First-principles data

NbMo₂C₃ [P6̄2c, no. 190] / DFT-HSE06 / formation energy -0.19 eV/atom
ScGeSe₃ [Cmc2₁, no. 36] / rVV10 / formation energy -0.90 eV/atom